Calculated properties

| compound | space group | case | method | result |
|---|---|---|---|---|
| Ge3 Mo5 | I4/mcm | +0.75% [001] uniaxial strain | HISS | electronic density of states near the Fermi level (within about 0.4 eV) 0.478 states/eV per atom |
| Pd1 Ru3 Sc4 | I4/mmm | - | GAM | cell volume per atom 17.2 Å3/atom |